When La- and W-codoped o-Hf₀.₅Zr₀.₅O₂ (Pca2₁), La at 6.25% and W at 3.12% of the cation sublattice (fully relaxed (zero stress), one Zr₁₅Hf₁₄La₂WO₆₄ SQS realization, single ferroelectric domain, Voigt axes 1 ∥ long lattice vector and 3 ∥ P counted from fluorite) is calculated with LDA (remark: not checked against measurements), the d33 is -3.6 pm/V, the d31 is -2.0 pm/V, the d32 is -1.9 pm/V, the d15 is -2.0 pm/V, the d24 is 8.9 pm/V and the effective piezoelectric coefficient d33,f of a clamped film along c is -5.00 pm/V.
When polar orthorhombic (Pca21) Hf0.5Zr0.5O2 with Ho on 18.8% of the cation sites and compensating vacancies on 4.69% of the O sites (stress-free, one quasi-random Hf13Zr13Ho6O61 cell, single domain, axis 1 the long one and 3 along the polarization as counted from fluorite) is calculated with LDA (remark: not checked against measurements; the polar phase is strongly distorted; a more distorted form of the stress-free polar phase is lower; functionals disagree widely), the d33 is -1.5 pm/V and the effective piezoelectric coefficient d33,f of a clamped film along c is 1.53 pm/V.
We ran r2SCAN+rVV10 on polar orthorhombic (Pca21) HfO2 with La on 6.25% of the cation sites and P on 6.25% of the cation sites (stress-free, one quasi-random Hf28La2P2O64 cell, single domain, axis 1 the long one and 3 along the polarization as counted from fluorite) (remark: not checked against measurements; the polar phase is strongly distorted) and found that its d33 is -5.5 pm/V, its d31 is 3.8 pm/V, its d32 is -5.3 pm/V, its d15 is 6.8 pm/V, its d24 is 1.1 pm/V and its effective piezoelectric coefficient d33,f of a clamped film along c is -6.04 pm/V.
We ran LDA on Y- and P-codoped o-Hf₀.₅Zr₀.₅O₂ (Pca2₁), Y at 6.25% and P at 6.25% of the cation sublattice (fully relaxed (zero stress), one Hf₁₄Zr₁₄Y₂P₂O₆₄ SQS realization, single ferroelectric domain, Voigt axes 1 ∥ long lattice vector and 3 ∥ P counted from fluorite) (remark: not checked against measurements; functionals disagree widely) and found that its d33 is -1.1 pm/V and its effective piezoelectric coefficient d33,f of a clamped film along c is -2.57 pm/V.
When Sc/Cl co-substituted polar orthorhombic ZrO₂, Sc at 6.25% of the cation sublattice and Cl at 3.12% of the anion sublattice (fully relaxed (zero stress), one Zr₃₀Sc₂O₆₂Cl₂ SQS realization, single ferroelectric domain, Voigt axes 1 ∥ long lattice vector and 3 ∥ P counted from fluorite) is calculated with LDA (remark: not checked against measurements), the d33 is -4.1 pm/V, the d31 is -1.0 pm/V, the d32 is -3.0 pm/V, the d15 is -2.5 pm/V, the d24 is 8.4 pm/V and the effective piezoelectric coefficient d33,f of a clamped film along c is -5.51 pm/V.
We ran r2SCAN+rVV10 on polar orthorhombic (Pca21) HfO2 with Sc on 6.25% of the cation sites and H on 3.12% of the anion sites (stress-free, one quasi-random Hf30Sc2O62H2 cell, single domain, axis 1 the long one and 3 along the polarization as counted from fluorite) (remark: not checked against measurements) and found that its d33 is -1.8 pm/V, its d31 is -2.4 pm/V, its d32 is -2.0 pm/V, its d15 is -2.4 pm/V, its d24 is 5.9 pm/V and its effective piezoelectric coefficient d33,f of a clamped film along c is -3.11 pm/V.
When praseodymium-doped Hf₀.₅Zr₀.₅O₂ in the polar Pca2_1 phase, Pr on 12.5% of cation sites with compensating V_O on 3.12% of O sites (fully relaxed (zero stress), one Hf₁₄Zr₁₄Pr₄O₆₂ SQS realization, single ferroelectric domain, Voigt axes 1 ∥ long lattice vector and 3 ∥ P counted from fluorite) is calculated with PBEsol (remark: not checked against measurements), the d33 is -1.9 pm/V, the d31 is 1.4 pm/V, the d32 is -2.9 pm/V, the d15 is 3.7 pm/V, the d24 is 11.0 pm/V and the effective piezoelectric coefficient d33,f of a clamped film along c is -2.55 pm/V.
When N/Cl anion-codoped Pca21 ZrO₂, N on 3.12% and Cl on 3.12% of the anion sublattice (fully relaxed Zr₃₂O₆₀N₂Cl₂ supercell, single-domain, x_1 along the long axis and x_3 along P, with P referenced to fluorite) is calculated with r²SCAN (remark: not checked against measurements), the d33 is -1.7 pm/V, the d31 is -4.5 pm/V, the d32 is -3.5 pm/V, the d15 is -4.7 pm/V, the d24 is 7.9 pm/V and the effective piezoelectric coefficient d33,f of a clamped film along c is -3.99 pm/V.
When Ca- and Mo-codoped o-HfO₂ (Pca2₁), Ca at 3.12% and Mo at 3.12% of the cation sublattice (fully relaxed (zero stress), one Hf₃₀CaMoO₆₄ SQS realization, single ferroelectric domain, Voigt axes 1 ∥ long lattice vector and 3 ∥ P counted from fluorite) is calculated with HSE06 (remark: not checked against measurements), the d33 is -1.9 pm/V, the d31 is -8.6 pm/V, the d32 is -1.5 pm/V, the d15 is -5.6 pm/V, the d24 is 6.0 pm/V and the effective piezoelectric coefficient d33,f of a clamped film along c is -4.10 pm/V.
We ran PBEsol on polar orthorhombic (Pca2_1) ZrO₂, La on 6.25% of cation sites, Sc on 6.25% of cation sites, compensating O vacancies on 3.12% of O sites (fully relaxed (zero stress), one Zr₂₈La₂Sc₂O₆₂ SQS realization, single ferroelectric domain, Voigt axes 1 ∥ long lattice vector and 3 ∥ P counted from fluorite) (remark: not checked against measurements; a more distorted form of the stress-free polar phase is lower) and found that its d33 is -2.4 pm/V, its d31 is -0.4 pm/V, its d32 is -3.4 pm/V, its d15 is -1.3 pm/V, its d24 is 9.9 pm/V and its effective piezoelectric coefficient d33,f of a clamped film along c is -3.76 pm/V.
When Sc- and P-codoped o-Hf₀.₅Zr₀.₅O₂ (Pca2₁), Sc at 6.25% and P at 6.25% of the cation sublattice (fully relaxed (zero stress), one Hf₁₄Zr₁₄Sc₂P₂O₆₄ SQS realization, single ferroelectric domain, Voigt axes 1 ∥ long lattice vector and 3 ∥ P counted from fluorite) is calculated with PBEsol (remark: not checked against measurements; uncertain, as one strain is very soft; linear only in small strains; functionals disagree widely), the d33 is 0.7 pm/V.